## ScZrZn₂ (space group Fm3̄m), (110) surface plane, film thickness 4.7 Å
HSE12s+SOC results
remark: doubtful
electronic density of states near the Fermi level (within about 0.2 eV): 0.812 states/eV per atom

## HfTiSe₄ (space group P3̄m1), Hf-site In (In_Hf), site fraction 1/6
rVV10 results
electronic density of states near the Fermi level (within about 0.4 eV): 0.364 states/eV per atom

## Ca₂Ag (space group I4/mmm), Ag-site Li (Li_Ag), site fraction 1/9
hybrid DFT (HSE06) results
energy of substitution: 0.6 eV

## Rh₅Al (space group P4/mmm), (110) surface plane, film thickness 7.7 Å
DFT (PBEsol) results
surface formation energy: 2.6 J/m²

## Y3Sc2Sb3 (space group P63/mcm)
r²SCAN+SOC results
remark: doubtful: it includes the strain energy of another functional's geometry
formation enthalpy: -1.1 eV per atom

## Ga4SnSb2Te (space group I-42m), As substituting for Te, 1 in 4
DFT (r2SCAN) results
energy of substitution: 0.3 eV

## strontium hexafluorogermanate (space group R3̄m), (112̄0) surface plane, film thickness 7.1 Å
HSEsol results
remark: doubtful: it includes the strain energy of another functional's geometry
surface formation energy: 0.2 J/m²

## Ti4RuAlN2 (space group P-6m2), Sn substituting for Ru, 1 in 4
DFT (r2SCAN) results
remark: doubtful
energy of substitution: -0.1 eV

## VP2O7 (space group P21), Cr substituting for V, 1 in 4
HSEsol results
calculated gap between the highest occupied and lowest unoccupied levels: 1.882 eV
net μ_spin per cell: 5 μB
largest atomic spin magnetic moment: 2.556 μB

## In₅AlSb₆ (space group P4̄m2), neutral In vacancy (V_In) (site 1 of 3), periodic cell with 24 atoms
DFT (r2SCAN) results
calculated largest gap near E_F: 0.337 eV
calculated gap between the highest occupied and lowest unoccupied levels: 0.000 eV

## CaAlAsO (space group P6₃mc), (112̄0) surface plane, film thickness 5.8 Å
hybrid DFT (HSE06) results
IP: 5.0 eV

## Ca₂Pd₅PtAl₄ (space group Cmmm)
DFT (PBEsol) results
G_H: 62.53 GPa
E_VRH: 160.3 GPa
highest phonon frequency at q = 0 for the cell used in the calculation: 399.1 cm-1
Poisson's ratio (Voigt–Reuss–Hill average): 0.282
longitudinal sound speed in the polycrystalline material: 5.324 km s⁻¹
v_t (polycrystal): 2.933 km s⁻¹